Calculated properties

(-111)-oriented monoclinic HfO2 after surface hydroxylation (2.3 × 10¹⁴ terminal and 2.3 × 10¹⁴ bridging OH groups/cm²), Hf atom (in C11H13Hf; bonded to 11 C, and to O of the surface) of the adsorbed product of the step O-H* + HfCp2Me2 → O-Hf(C5H5)2Me* + CH4, adsorption density 0.76 nm⁻² | r2SCAN ΔSCF on r2SCAN+rVV10 geometries (remark: its lab check passed, but had no case like this; its calibration, in a metal, may not carry over; the product may have lower forms; less sure for a transition metal in a compound) | Hf 4f7/2 binding energy (referenced to the vacuum level of the adsorbate-free surface, calibrated to one measured line): 20.67 eV